| compound | system | method | remark | result |
|---|---|---|---|---|
| corundum-type gallia | interstitial Cu atom | DD-RSH-CAM | a further charge may be stable; a lower state may be missing; this method missed its lab check | max. stable charge state q 3 e; lowest stable defect charge state 0.00 e |
| tantalum-doped 2H-MoS2 (P63/mmc) at a doping level of 7.7×10²⁰ atoms/cm³ (4.17% Mo-site substitution) | bulk layered crystal, periodic array of neutral dopants, at the undoped r2SCAN+rVV10 lattice, no spin-orbit coupling | TASK on r²SCAN+rVV10 geometries | the same calculation in HSE06 missed its lab check | hole optical mass 0.860 m0; unscreened Drude plasma energy 1.11 eV |